DFT-r2SCAN gives W (Im-3m) (shear plane (112), shear direction [-1-11], remaining stresses zero) a true shear stress at a shear strain of 1.4% of 2.41 GPa, a true shear stress at a shear strain of 3.5% of 5.83 GPa, a true shear stress at a shear strain of 7% of 11.0 GPa, a true shear stress at a shear strain of 10.5% of 15.1 GPa, a true shear stress at a shear strain of 14% of 18.0 GPa and a true shear stress at a shear strain of 17.5% of 19.0 GPa. DFT-r2SCAN predicts that N on Si's site near the interface of SiO2 on Si(001) (at a depth of 2.8 Å in the Si from interface 1) (remark: one site in one model; one charge is only metastable; includes a wider rearrangement of the stack; the same calculation in HSE06 missed its lab check) has a (+1/0) charge transition level above the Si VBM of -0.10 eV. HSE06 on r2SCAN geometries gives an O atom (bonded to 4 In; 3.10 Å from the defect) at an O vacancy holding two H (charge +2; as one H on metal and a hydroxyl; the missing O was bonded to 4 In and 1 Zn; nearest metals Zn at 2.0 Å, In at 2.3 Å, In at 2.6 Å, In at 2.7 Å and In at 2.8 Å) in amorphous ternary oxide containing indium and zinc in a mole ratio of 5 to 1 (remark: such values missed their lab check; a learned potential made the glass) a C_Q (e²qQ/h) of ¹⁷O of -4.55 MHz. DFT-PBEsol predicts that the Sc vacancy defect on the CrB-type ScSi(001) surface terminated by both Sc and Si atoms (unreconstructed surface) (remark: not checked against measurements) has an effective formation energy E_f,eff at T = 300 °C, referenced to the stoichiometric bulk of 1.19 eV. r2SCAN+rVV10 gives the reaction Si-O + HF → Si-F + H-O of one molecule with one Si-O bond in porous organosilica glass (SiCOH) with Me/Si = 2/3 (simulation cell: Si27C18O45H54) (at one 1.64 Å bond picked for a low transition state, with the attacked Si bonded to 3 O and 1 C, and the leaving O to 2 Si at an angle of 128° to the bond, before the molecule comes) (remark: the glass is a bond-switching model) a Bader effective charge of the Si being attacked of 3.14 e and a q_Bader(leaving O) of -1.64 e. a mean-field microkinetic model on r2SCAN+rVV10//rev-vdW-DF2 (worse than guessing on published processes) gives thermal ALD of RuSi on Ru/Si-terminated CsCl-type RuSi(110) from Ru(dmbd)(CO)3, then SiH4 (doses: 10 Pa for 2 s then 100 Pa for 10 s, with 5 s purges, dmbd: 2,3-dimethylbutadiene) (remark: this model missed its lab check; growth from the precursor alone may be false; the model has no sink for the precursor's carbon, so any that stays limits growth; self-limited growth, off the film's composition, with solid SiC favoured) a net number of Ru atoms deposited per unit area per cycle at 400 °C of 1.1 atoms/nm² and a net number of Si atoms deposited per unit area per cycle at 400 °C of 1.7 atoms/nm². harmonic transition-state theory on r2SCAN+rVV10//rev-vdW-DF2 gives the elementary step CF4* + * → CF3* + F* on Rh(111) (remark: the same calculation in rev-vdW-DF2 missed its lab check on barriers; the energy of spin polarization is rev-vdW-DF2's; may be too high, as its change with spin is borrowed; the slab's lower magnetic state isn't used) a lg(k_fwd/s⁻¹) at 200 °C of -10.0, a lg(k_fwd/s⁻¹) at 300 °C of -5.9, a lg(k_fwd/s⁻¹) at 400 °C of -2.9, a base-10 logarithm of the per-site reverse rate constant in s⁻¹ at 300 °C and unit coverages of -9.2 and a log10 of the fraction of gas-phase collisions with the surface that lead to reaction at 300 °C of -18.5. r2SCAN+rVV10//rev-vdW-DF2 predicts that the reaction Ni(CH2CHCH2)Cp(g) + 4 SiH3Cl(g) → NiSi2(s) + CpH(g) + CH3CHCH2(g) + 2 SiCl2(g) + 5 H2(g) (remark: this method missed its lab check, putting depositions too far uphill) has a ΔE_rxn (electronic) of 0.92 eV, a ΔG at 200 °C with each gas at 1 bar of -1.56 eV, a ΔG at 300 °C with each gas at 1 bar of -2.05 eV and a ΔG at 400 °C with each gas at 1 bar of -2.54 eV. CCSD(T)//ωB97X-D3(BJ) predicts that the gas-phase ion-pair formation e⁻ + ZrCl3(SMe) → ZrCl2(SMe)⁺ + Cl⁻ + e⁻ (remark: not checked against measurements) has a thermodynamic threshold energy at 0 K of 8.71 eV. DFT-r2SCAN predicts that an O atom (bonded to 3 In and 1 Zn; 3.56 Å from the defect) at an O vacancy holding two H (charge 0; as two H on metals; the missing O was bonded to 3 In and 1 Zn; nearest metals In at 1.8 Å, Zn at 2.0 Å, In at 2.2 Å, In at 2.6 Å and Ga at 3.5 Å) in amorphous InGaZnO4 (remark: not checked against measurements; a learned potential made the glass; includes a lasting rearrangement of the glass; with the core hole its sign may differ) has an O 1s BE shift (initial state only) vs. mean O BE of the defect-free film of -0.10 eV and an O 1s binding energy shift without final-state effects, relative to the same atom in the absence of the defect of -0.10 eV. DFT-HSE06 gives a Ti dopant on a Hf site (Ti_Hf) in hafnium oxide HfO2 (Pca2_1) (total magnetization (μB): 1 for q = -1, 2 for q = -2) (remark: such values missed their lab check) a reorganization energy in charge state -1, from the optimized geometry of charge state -2 of 0.96 eV, a Huang-Rhys parameter for charge state -1, from the relaxed geometry of charge state -2 of 16, a ħω_eff, charge state q = -1, along the -1/-2 configuration coordinate of 53 meV, a reorganization energy in charge state -2, from the optimized geometry of charge state -1 of 0.89 eV, a Huang-Rhys parameter for charge state -2, from the relaxed geometry of charge state -1 of 16 and a ħω_eff, charge state q = -2, along the -1/-2 configuration coordinate of 50 meV. r2SCAN + T-matrix and Boltzmann transport predicts that a P dopant on a Ga site (P_Ga) in wurtzite GaN (direction-averaged, defect charge +2, carrier-phonon scattering not included) (remark: this method missed its lab check on dopants that give free carriers; the defect's scattering is probably a little low) has a lattice thermal conductivity κL (300 K, 1e17 defects/cm³) of 240 W/mK, a 300 K lattice thermal conductivity at a defect density of 1E18 cm-3 of 237 W/mK, a lattice thermal conductivity at 300 K for a defect concentration of 1 × 10¹⁹ cm⁻³ of 214 W/mK, a lattice thermal conductivity at 300 K for a defect concentration of 1 × 10²⁰ cm⁻³ of 147 W/mK and a lattice thermal conductivity (LTC) with 1 × 10^21 defects/cm^3 at T = 300 K of 71.7 W/mK. r2SCAN+rVV10//rev-vdW-DF2 predicts that the CH3I(a) → CH3(a) + I(a) step on the C49-TiSi2(021) slab terminated by Si (bulk cell with a < c < b) (remark: not checked against measurements) has a ΔE of reaction with adsorbates at infinite separation of -2.32 eV. PBE0-D3(BJ) gives the gas-phase reaction Sc(N(CH3)2)3 → Sc(CH3NCH2)(N(CH3)2) + HN(CH3)2 (remark: not checked against measurements) a ΔrH(298 K) of 245.1 kJ/mol and an entropy change of the reaction at 298 K and 1 bar of 174 J/(mol K). rev-vdW-DF2 predicts that Al(CH3)3I adsorbed on Al-terminated γ-TiAl(110) has an adsorbate net charge from Bader charge analysis of -0.82 e, a work function shift on adsorption at 1 adsorbate per 1.37 nm² of 0.46 eV and an ω_max of the adsorbate (harmonic) of 3072 cm^-1. optB86b-vdW gives an anti-aligned PtSe2-on-SnS2 bilayer in the AbC BaC registry (site letters run upward, cations lowercase and anions uppercase, layers constrained to equal in-plane lattice constants) (remark: not checked against measurements; sensitive to the choice of valence shells) a stacking energy ΔE_stack relative to the AbC AcB registry of 11.78 meV per unit cell and a van der Waals gap (distance between facing atomic planes) of 2.953 Å. DFT (LDA) gives antipolar o-Hf0.5Zr0.5O2 (Pbca) with 6.25% Gd cation substitution compensated by 1.56% vacancies on the O sublattice (-1% biaxial strain relative to the polar phase's (111) plane, lowest-energy orientation for this phase, one Hf15Zr15Gd2O63 SQS cell) (remark: not checked against measurements) a minimum pseudocubic lattice parameter of 4.972 Å, an intermediate pseudo-cubic cell parameter of 5.029 Å and a largest pseudocubic lattice parameter of 5.189 Å. PBEsol ΔSCF on r2SCAN+rVV10 geometries predicts that a C atom (bonded to 3 H and C; one of 4 alike) of intact adsorbed Zr(NEtMe)4 on clean α-Al2O3(0001) (at a coverage of 0.73/nm²) (remark: not checked against measurements) has a core-level C 1s binding-energy shift (relative to C bonded to 3 H and C in gaseous Zr(NEtMe)4) of -0.17 eV. ωB97M-V/SMD//B3LYP-D4 gives Si-Si bond cleavage in Si(OH)F2-SiH3 (a cluster model of silicon) by HF2⁻ in aqueous solution (3 added explicit waters, c(etchant) = 1 mol/L, along the associative path) (remark: this method missed its lab check; the change with temperature is unreliable) a Gibbs free energy of activation ΔG‡ at 80 °C for the greatest climb from the reactants or any previously reached minimum of 62.6 kJ/mol and a lg(k/s⁻¹) per bond from Eyring theory at 80 °C and c(etchant) = 1 mol/L of 3.6. DFT (LDA) gives polar orthorhombic (Pca21) HfO2 with Mg on 6.25% of the cation sites and compensating vacancies on 3.12% of the O sites (stress-free, one quasi-random Hf30Mg2O62 cell, uniform polarization reversal with oxygen crossing the cation planes, through Pbcm) (remark: not checked against measurements) a polarization reversal barrier of 164.7 meV per formula unit, an energy difference between the reversed and initial states at fixed dopant positions of 18.9 meV per formula unit and a spontaneous polarization Ps (half the switched charge along c) of 69.1 μC/cm2. transition-state theory on rev-vdW-DF2//r2SCAN+rVV10 predicts that the reaction Ru(chd)(CO)3 → C9H7O3Ru* + H* (by C-H scission, on the surface's metal atoms; Ru(chd)(CO)3 = tricarbonyl(1,3-cyclohexadiene)ruthenium) on clean TiN(100) surface (10 Pa gas pressure, 1.16 nm² cell) (remark: this method missed its lab check on sticking probabilities; a higher saddle may lie on the way) has a kB T² d ln k/dT for the reaction from the adsorbed state at 250 °C of 1.12 eV, a log10(k/s⁻¹) from the adsorbed state at 250 °C of 3.8, a log10 of the backward rate constant (s⁻¹) at 250 °C of 4.7 and a log10 of the reactive sticking probability at 250 °C of -6.4. r2SCAN+rVV10 gives the reaction NH2* + H* → NH3(g) (recombinative desorption) at two neighbouring top atoms (Ga-NH2 and Ga-H) on (0001) surface of GaN with hydrogen coverage outside the reaction site and a single silicon atom in the nearest like top-layer position not bonded to that site (H on 3 of every 4 surface atoms, 1.05 nm² slab cell) (remark: not checked against measurements; the surface rearranged as it relaxed) an overall reaction energy, products separated of 2.81 eV, a surface reaction energy excluding product desorption of 1.36 eV and a desorption energy E_des (gaseous product) of 1.45 eV. optB86b-vdW gives a bilayer of WSSe (S-W-Se from the bottom) on WSe2 midway between AbA BcB and AbA CaC stacking (site letters run upward, cations lowercase and anions uppercase, layers constrained to equal in-plane lattice constants) (remark: not checked against measurements) an electrostatic potential step Δφ across the slab (vacuum above minus below) of 643.4 mV. RPBE + transition-state theory with a kT/h prefactor gives an O vacancy near the interface of amorphous HfO2 on amorphous SiO2 (5.4 Å into the amorphous SiO2 from interface 1, total charge 0, reaction: Si-Si + H2 → Si-H + H-Si) (remark: one path at one site in one model; not checked against measurements) a common logarithm of the forward rate coefficient in s⁻¹, with zero-point correction, at 125 °C of -32.9 and a common logarithm of the forward rate coefficient in s⁻¹, with zero-point correction, at 400 °C of -14.0. DFT-r2SCAN predicts that Pca2₁ ZrO2 with 3.12% Cd on cation sites, compensated by vacancies on 1.56% of O sites (fully relaxed, one Zr31CdO63 special quasirandom structure (SQS), single-domain, x_1 along the long axis and x_3 along P, with P referenced to fluorite) (remark: not checked against measurements) has a piezoelectric coefficient e33 of -1.26 C/m2, a piezoelectric coefficient e31 of -1.67 C/m2, a piezoelectric coefficient e32 of -1.82 C/m2, a piezoelectric coefficient e15 of -0.25 C/m2 and a piezoelectric coefficient e24 of 0.68 C/m2. CCSD(T)//ωB97X-D3(BJ) predicts that gaseous CH2tBu (name: neopentyl radical) (remark: not checked against measurements) has a vertical IP of 8.21 eV, an adiabatic ionization energy (AIE) including structural rearrangement of the cation of 6.60 eV and a vertical electron detachment energy of the anion of 0.56 eV. rev-vdW-DF2 with HSE06 band edges gives interstitial Cr (Cr_i) in anatase O2Ti (μi = μi(pure element) for every species) (remark: a lower state may be missing; not checked against measurements) a defect formation energy with EF halfway between the VBM and CBM of -4.30 eV and a thermodynamically stable charge state at EF = E_VBM + Eg/2 of 4 e. rev-vdW-DF2 predicts that a 3-atom Au cluster on monolayer 1T-HfS2 (lowest form found, unreacted with the surface) (remark: the same calculation in r2SCAN+rVV10 missed its lab check) has an E/atom above the bulk metal of 1.31 eV and a per-atom atomization energy of the supported cluster, to free atoms and the bare surface of 2.06 eV. DFT (LDA) predicts that Pca2₁ HfO2 with 3.12% Ca on cation sites, compensated by vacancies on 1.56% of O sites ((111)-oriented film at +3% epitaxial strain, biaxial, one Hf31CaO63 special quasirandom structure, uniform switching through the t-phase) (remark: not checked against measurements; the tetragonal structure is no minimum here, so the path may pass by others) has a polarization reversal barrier of 30.2 meV per formula unit, an energy difference between the reversed and initial states at fixed dopant positions of 6.2 meV per formula unit and a spontaneous polarization Ps (half the switched charge along c) of 43.0 μC/cm2. DFT-r2SCAN predicts that an O atom (neighbours Ga at 1.92 Å (which has 4 O), Ga at 1.93 Å (4 O), In at 2.14 Å (5 O); 2.51 Å from the defect) at an O vacancy (charge +2; the missing O was bonded to 1 In and 3 Ga; nearest metals Ga at 2.2 Å, In at 2.3 Å, Ga at 2.5 Å, Ga at 2.6 Å and Ga at 3.0 Å) in amorphous 1:3:2 indium-gallium-zinc oxide (remark: such values missed their lab check; a learned potential made the glass) has a C_Q (e²qQ/h) of ¹⁷O of 5.46 MHz and an EFG asymmetry parameter η of 0.56. DFT (LDA) predicts that an antiparallel bilayer of H-WTe2 on H-MoTe2 in AbA CbC stacking (sites lettered from the bottom, anions in capitals, strained to a common lattice) (remark: not checked against measurements) has a valence band maximum with respect to the top-surface vacuum level of -4.967 eV and a conduction band minimum relative to the top vacuum level of -3.939 eV. r2SCAN+rVV10 predicts that a surface Al atom (bonded to 6 Ni and 3 Al, and to F and C of the adsorbate; 0.1 Å above the adsorbate-free surface's top heavy atom) beside reacted hexafluorobutadiene (split into 2 × F (on Al) and C4F4 (on Al and Ni)) on clean NiAl(110) surface (at a coverage of 1.08/nm²) (remark: other products may be lower) has a shortest Al–Ni bond length of 2.47 Å, a maximum Al–Ni bond length of 2.67 Å, a length of the shortest aluminum–aluminum bond of 2.79 Å, a max. Al-Al bond distance of 2.99 Å, an Al–F(ads) bond length of 1.93 Å and an Al–C(ads) bond length of 2.22 Å.